Calculated properties

reaction GaFCl(g) + e⁻ → GaF⁺(g) + Cl⁻(g) + e⁻ by B2GP-PLYP-D3(BJ)//ωB97X-D3(BJ) (remark: not checked against measurements) => thermodynamic threshold (T = 0 K) 8.85 eV
elementary step Mo(C$_6$H$_6$)(CO)* → Mo(CO)* + C$_6$H$_6$* on Mo(110) at an O precoverage of 8.0 nm⁻², 1.12 nm² surface supercell by harmonic transition-state theory on r2SCAN+rVV10//rev-vdW-DF2 (remark: the same calculation in rev-vdW-DF2 missed its lab check on clean surfaces' barriers; the layer rearranges into a higher form than its reference, and a lower one may exist; the barrier may be too high, as the path starts above the reactants' lowest state; only an estimate, as no saddle converged) => lg(k$_{fwd}$/s⁻¹) at 200 °C -10.5, lg(k$_{fwd}$/s⁻¹) at 300 °C -6.4, lg(k$_{fwd}$/s⁻¹) at 400 °C -3.6, 300 °C reverse rate constant per site at unit coverages, log10(k/s⁻¹) -1.4
a-InGaZnO$_4$ obtained at a quenching rate of 3 K ps⁻¹, O atom (bonded to 2 In, 1 Ga and 1 Zn; 3.58 Å from the defect) at interstitial H (charge -1; as a hydroxyl; nearest metals Ga at 2.2 Å, In at 2.5 Å, Zn at 2.6 Å, Ga at 2.7 Å and Ga at 2.8 Å) by HSE06 on r2SCAN geometries (remark: such values missed their lab check; a learned potential made the glass; it may ionize in a larger cell; metals trap two of the electrons, and in HSE06 such forms are almost never as stable as charge +1; includes a lasting rearrangement of the glass) => electric quadrupole coupling constant C_Q of the O-17 nucleus 4.65 MHz
OH* → H* + O* on Ru(10-11) by r2SCAN+rVV10//rev-vdW-DF2 (remark: not checked against measurements) => reaction energy with each species adsorbed separately -0.61 eV
interstitial O in amorphous In-Ga-Zn oxide (In:Ga:Zn = 2:3:1), at a site where it rests at charge 0 as a peroxide ion, with O bonded to In at 2.16 Å, In at 2.26 Å, and O bonded to In at 2.16 Å, In at 2.24 Å, Fermi level at the conduction band minimum, against ½O2 by HISS (remark: a learned potential made the glass; not checked against measurements, and a related check on crystals missed; a single hole may be bound too weakly; one site in one model) => E$_f$ (q = -1) -0.64 eV
CuAl$_2$ (copper dialuminide) (No. 140), freestanding 3.96 nm thick membrane with (110) surface orientation, made, 37-layer slab, Al-terminated on both sides, outermost Al–Al interlayer spacing 1.35 Å before relaxation, transport along [001] at 300 K by PBEsol on rescaled r2SCAN geometries (remark: not checked against measurements) => Sharvin conductance per unit width 44.2 G₀/nm, ballistic conductance per unit cross-sectional area 0.864 ×10¹⁵ S/m², ballistic conductance per unit area normalised by its bulk value 0.756, conductivity relative to bulk at the same constant relaxation time 0.637
HfSiO4 (I41/amd), Al on Si's site, charge -1, atom: O with 1 Al at 1.72 Å and 2 Hf at 2.03 to 2.18 Å, 1.7 Å from the defect by r2SCAN ΔSCF (remark: such values missed their lab check) => O 1s core-level shift (CLS) referenced to the ideal bulk crystal -1.24 eV, initial-state component of the oxygen 1s XPS chemical shift, referenced to the defect-free host -1.10 eV, screening contribution to the O 1s binding-energy shift with respect to the pristine crystal -0.14 eV
aq. reaction forming B(OH)$_3$ plus Si(OH)$_4$ from H$_2$O plus Si(OH)$_3$(OB(OH)$_2$), undissociated solutes at 1 mol L⁻¹ in pure water, no explicit solvent molecules by ωB97M-V/C-PCM//B3LYP-D4 (remark: checked against only a few measurements) => Gibbs free energy of reaction at 25 °C -9.5 kJ mol⁻¹
InP (indium phosphide), Mo interstitial by HSE06 hybrid DFT (remark: a lower state may be missing; a charge may not be stable; a further charge may be stable; this method missed its lab check) => most positive stable charge state 3 e
Si(110)/SiO$_2$ interface, Si dangling bond (backed by three Si, a centre of the Pb family) near the interface, in the silicon, 0.8 Å away from interface 2 by HSE06 hybrid DFT (remark: one site in one model) => net spin moment of the cell at charge 0 1 μB, minimum bond length at the Si atom (Si–Si bond), charge state 0 2.329 Å, IAO partial charge on Si (charge state 0) -0.09 e, peak single-atom spin from Hirshfeld population analysis, on Si, in the 0 charge state 0.56 μB
bare α-Al2O3(0001), ordered monolayer of the phosphonic acid C4H11O3P (R-PO(OH)2 → RPO3H* + H*, R = butyl, H* on a surface anion), 3.41 molecules per nm², 2 per cell by rev-vdW-DF2 (remark: protons moved, so the layer isn't quite the equation's product; includes a rearrangement of the surface) => N$_{gauche}$ in the tails 0 per cell, mean number of adsorbate–substrate bonds 3 per molecule, average O–Al bond length (molecule–surface) 1.88 Å
decomposition of adsorbed cyclic CH(SiCl$_3$)CHCHCHCH to adsorbed cyclopentadienyl and adsorbed SiCl$_3$ on the silicon-terminated (011) surface of RhSi in the MnP structure (axes ordered b < a < c) by optB88-vdW//rev-vdW-DF2 (remark: the same calculation in rev-vdW-DF2 missed its lab check) => forward barrier E$_a$,fwd, referenced to the adsorbed reactant 1.54 eV, transition-state energy relative to the gas-phase reactant -0.22 eV
reaction Si(OSiH$_3$)$_3$-OH + CH3COOH (aq, Si-O cleavage, SiO$_2$ cluster model), explicit solvation by 3 further H2O, 1 mol dm⁻³ etchant, by an associative mechanism by ωB97M-V/C-PCM//B3LYP-D4 (remark: this method missed its lab check) => complexation free energy at 25 °C (reactant complex minus separated reactants) 20.2 kJ mol⁻¹, G$_{rel}$ of the Si–O bond-forming, H-transfer transition state TS1 (25 °C, zero at separated reactants) 66.1 kJ mol⁻¹, Gibbs free energy of the intermediate (adduct) relative to the separated reactants at 25 °C 59.5 kJ mol⁻¹, ΔG$_{TS2}$ relative to the free reactants (Si-O breaking, T = 25 °C) 64.4 kJ mol⁻¹, relative free energy of the product complex (PC) at 25 °C, with the sum of the isolated reactants set to zero 51.7 kJ mol⁻¹
pristine p(2×2)-reconstructed Si(100) with buckled dimers, N atom (bonded to 2 C and Sn, and to Si of the surface) of intact adsorbed Sn(NMe2)4, surface coverage 0.85 nm⁻² by HSE06 ΔSCF on r2SCAN+rVV10 geometries (remark: not checked against measurements; at best metastable, as a reacted form is lower) => ΔBE(N 1s) relative to N bound to 2 C and Sn in TDMASn vapor 1.33 eV
Rh$_2$Si$_2$Y (No. 139), (101) surface orientation, in-plane transport direction orthogonal to [010], no grain boundaries, purely diffuse surface scattering by r2SCAN + a Boltzmann size-effect model (remark: not checked against measurements; its bulk resistivity comes from a calculation that missed its lab check) => 295 K resistivity of a 5 nm-thick film 24.3 μΩ cm, 295 K resistivity of a 10 nm-thick film 19.3 μΩ cm, 295 K resistivity of a 20 nm-thick film 16.5 μΩ cm
Si-H-terminated α-cristobalite SiO$_2$(101) (4.9 groups/nm²), reaction Si-H* + BuSH → Si-SBu* + H2 (BuSH = butanethiol), 1.63 nm² surface unit cell by HSE06-D3(BJ)//r2SCAN+rVV10 (remark: not checked against measurements) => ΔE$_{rxn}$ (separated reactants → adsorbed products) -0.84 eV, ΔE, separated reactants → separated products -0.80 eV, energy cost of desorbing the volatile by-product 0.05 eV